DFT results

* 4H-silicon carbide, rhenium atom occupying a silicon lattice site (ReSi), 4H polytype, charge 0, spin 1/2, on the hexagonal site of Si, about Cs symmetry, nucleus: C with 3 Si at 1.88 Å and 1 Re at 2.00 Å, 2.0 Å from the atom with the most spin, mean of 3 alike: DD-PBE0 on HSE06 geometries (remark: a mean over unlike nuclei or directions) isotropic ¹³C hyperfine coupling a -12.5 MHz, axial ¹³C hyperfine coupling b (A∥ = a + 2b) 1.64 MHz, net spin on the atom (in its Voronoi cell) 0.022 electrons
* C (carbon) in #227, nitrogen–vacancy centre (NC–VC), charge 0, spin 1/2, about Cs symmetry, nucleus: C with 3 C at 1.49 to 1.51 Å, with the most spin, mean of 2 alike: r2SCAN on HSE06 geometries (remark: may be spin-contaminated; in a test radical the isotropic part was over 25% off the all-electron value) isotropic ¹³C hyperfine coupling a 260 MHz, axial ¹³C hyperfine coupling b (A∥ = a + 2b) 68.7 MHz